Simulation summary

Within HSE06+D3(BJ), ordered ZrI2.5Br0.5 (space group Amm2) is found to have a mean atomic volume of 35 Å^3/atom. Pd4CoIr7 (space group C2) was studied in HSE06 hybrid DFT, where its net spin moment equals 0.3 μB/atom. NaRuFeP2 (space group C2) was studied in DFT (PBEsol) (remark: doubtful: it relaxed to a cell whose proportions differ from the given one's by over 8%), where its electronic DOS in a window of about ±0.4 eV centered on the Fermi energy equals 0.529 states/eV per atom and its E − E(I-4m2 ordering) equals -13.90 meV atom⁻¹. Within r2SCAN meta-GGA, V2Ir3Zn (space group P4/mmm) is found to have a mean atomic volume of 14 Å^3/atom. GdHgGa (space group P63/mmc) (+2% uniaxial strain along [1-100]) was studied in DFT (PBEsol), where its a-axis lattice constant equals 4.678 angstrom, its c equals 7.070 angstrom, its ρ equals 10.73 g/cm3, its ⟨d_NN⟩ equals 2.848 angstrom, its minimum first-shell distance around Ga equals 2.673 angstrom and its longest Ga–neighbour distance in the first coordination sphere equals 2.708 angstrom. Within DFT (PBEsol), GeSi5 (space group P-3m1) is found to have a mean atomic volume of 20 Å^3/atom. Within MACE-MPA-0 (machine-learned potential), Rb5AgO2S (space group P4/mmm) is found to have an elastic stiffness c44 of 6.32 GPa, a ν_H of 0.311, a longitudinal wave velocity of the polycrystalline aggregate of 3.345 km s⁻¹, a transverse sound velocity v_t of the polycrystalline aggregate of 1.750 km s⁻¹ and a Debye temperature from elastic wave velocities of 182.3 K. Within DFT (PBEsol), Co3Ga2Ge (space group Cmmm) (magnetic ordering: ferromagnetic) is found to have a net spin moment of 0.2 μB/atom.